Simulation summary

Calculations on a neutral vacancy on the S sublattice (VS) (site 2 of 4) in triclinic AgPRb2S4 (P-1) (32-atom cell, from the pure elements) with vdW-DF3-opt2 (remark: doubtful: it includes the strain energy of another functional's geometry) yield an E_form of 1.6 eV. Calculations on a neutral Co-on-Zn antisite in ScCo4Zn (F-43m) (24-atom cell, from the pure elements) with GGA-PBEsol yield an E_form of 0.7 eV. With GGA-PBEsol, we obtain for a neutral Si-on-Cu antisite in AuCuSi2 (P2/m) (32-atom cell, from the pure elements) an E_form of 1.4 eV. Calculations on a neutral Te-on-Bi antisite defect (TeBi) in a sheet of BiSiTe3 (30-atom cell, from the pure elements) with r2SCAN+D4 (remark: doubtful) yield an E_form of 1.9 eV.